DFT results

Task: estimate the PBEsol+SOC result for Ta2VO6 [P42/mnm] (remark: not the ground state).
Answer: net spin moment 0.33 μB per atom

Task: estimate the LAK result for tetragonal FeIr<sub>6</sub>Cu [P4/mmm] (uniaxial [110] strain of -3.6%).
Answer: net spin moment 0.72 μB per atom

Q: What does GGA-PBEsol give for cubic Ti<sub>2</sub>PdAg [Fm-3m]?
A: The net spin moment is 0.09 μB per atom.

Q: What does PBEsol+SOC give for beta-Co (uniaxial [001] strain of -2%)?
A: The net spin moment is 1.62 μB per atom.
Measurements on unstrained Co (fcc, Fm-3m) find a saturation moment per atom of 1.74 μB (saturation magnetization).

Task: estimate the LDA result for cubic Np<sub>3</sub>Te<sub>4</sub> [I-43d].
Answer: net spin moment 1.85 μB per atom

Task: estimate the BEEF-vdW result for tetragonal Ti<sub>2</sub>WFe<sub>3</sub> [P4/mmm].
Answer: net spin moment 0.30 μB per atom

Q: What does r2SCAN+rVV10 give for monoclinic Sn<sub>2</sub>CrTe<sub>6</sub> [C2/m]?
A: The net spin moment is 0.29 μB per atom.

Task: estimate the TASK result for trigonal W<sub>2</sub>VSe<sub>4</sub>Te<sub>2</sub> [P3m1].
Answer: net spin moment 0.11 μB per atom

Task: estimate the r²SCAN result for Co2AlIn [P-3m1] (remark: doubtful: the cells may be in different spin or electronic states, so their differences needn't come from the stated change).
Answer: net spin moment 0.19 μB per atom

Task: estimate the r²SCAN result for monoclinic Ru<sub>4</sub>Rh<sub>3</sub>Co [Pm] (+1.6% biaxial (001) strain at constant perpendicular cell length).
Answer: net spin moment 0.32 μB per atom

Q: What does HSE06 give for orthorhombic Ca<sub>2</sub>CoCuN<sub>2</sub> [Pmmm]?
A: The net spin moment is 0.00 μB per atom.

Task: estimate the WC result for cubic Ba<sub>2</sub>RuZnO<sub>6</sub> [Fm-3m] (remark: not the ground state).
Answer: net spin moment 0.20 μB per atom